{"formula": "a-Ga-Zn-O (cation ratio Ga:Zn = 1:1)", "case": "defect-free, quenched sample 8", "xc": "r2SCAN ΔSCF", "remark": "such values missed their lab check; a learned potential made the glass", "shift of the average ΔBE (O 1s − Ga 2p) from its value in crystalline β-Ga₂O₃ [eV]": -0.22, "change in the mean O 1s − Zn 2p binding energy difference relative to crystalline ZnO [eV]": -0.20}